First-principles data

## ZnAu2MgCa (space group I-4m2)
r2SCAN meta-GGA results
theoretical fundamental gap including spin–orbit effects: 0.00 eV

## IrLiSb (space group P4/nmm)
r2SCAN meta-GGA results
ε_2^inter(3 eV): 7.5
ε_2^inter(5 eV): 7.6

## Cs3AgF5 (space group P4/mbm)
r²SCAN shifted to the HSE06 gap results
E_onset (direct absorption, α = 1/μm): 4.24 eV
theoretical optical absorption onset relative to E_g: 1.26 eV
E_onset (direct absorption, α = 10/μm): 4.97 eV
α at 589 nm (direct transitions only): 0.00 per μm
ideal solar cell efficiency η (thickness L = 0.5 μm, direct absorption): 0.2 %

## In5RhSc6 (space group Cmmm)
r2SCAN meta-GGA results
ε_2^inter(0.5 eV): 59
ε_2^inter(0.75 eV): 43
ε_2^inter(1 eV): 36
ε_2^inter(1.25 eV): 35
ε_2^inter(1.5 eV): 25
ε_2^inter(2 eV): 18

## Ca2YZrAs4 (space group P2/m)
r2SCAN meta-GGA results
ΔH_f: -1.42 eV/atom

## Co2MnTe6 (space group C2/m)
r²SCAN+rVV10 results
magnitude of e²qQ/h at the Mn site: 8.49 MHz
highest Mn NQR frequency: 2.34 MHz

## Ge2S3 (space group Pnma)
r²SCAN+rVV10 results
C11: 34.4 GPa
C12: 25.8 GPa
C13: 17.4 GPa
C22: 123 GPa
C23: 19.5 GPa
C33: 30.1 GPa

## C7H17Br2MnNO4 (space group P21)
r²SCAN+rVV10 results
atomic volume: 9.7 Å³ per atom

## NpHgSr2O6 (space group C2/m)
HSE06 hybrid DFT results
theoretical band-gap energy: 2.75 eV

## MgCaGeO4 olivine
r²SCAN shifted to the HSE06 gap results
n(0): 1.70
electronic dielectric constant: 2.90
refractive index at 589 nm: 1.72
long-wavelength birefringence: 0.041
birefringence at 589 nm: 0.043
ν_d: 52

## Am6UO12 (space group R-3)
r2SCAN meta-GGA results
C11: 234 GPa
C12: 120 GPa
C13: 95.5 GPa
C33: 240 GPa
C44: 58.6 GPa
C14: -4.5 GPa

## NpSr2S4 (space group Pbam)
r²SCAN+rVV10 shifted to the HSE06 gap results
theoretical optical absorption onset relative to E_g: 0.15 eV
E_onset (direct absorption, α = 10/μm): 3.09 eV
α at 589 nm (direct transitions only): 0.00 per μm
ideal solar cell efficiency η (thickness L = 0.5 μm, direct absorption): 8.9 %